According to DFT-HSE06, interstitial oxygen near the SiO2-on-Si0.5Ge0.5(001) interface, Si0.5Ge0.5 strained to Si (0.9 Å into the Si0.5Ge0.5 from interface 2, bonded to 2 Si at charge 0, bonded to 2 Si at charge -2) (remark: one site in one model; one charge is only metastable; the defect moves or rebonds away from this site; its depth differs with its charge; this method missed its lab check) has an Et − Ev (0/-2), Si0.5Ge0.5 of 2.30 eV, a depth of the (0/-2) level below the Si0.5Ge0.5 conduction band minimum of -1.56 eV, a defect level (0/-2) above EV of a-SiO2 of 6.84 eV and a trap depth below the conduction band of amorphous SiO2, 0/-2 transition of 0.63 eV.